DFT-r2SCAN run on Hg6SeTe5 (P2/m, no. 10) finished: Hg-site bond length averaged over the 6 nearest neighbours = 3.110 Å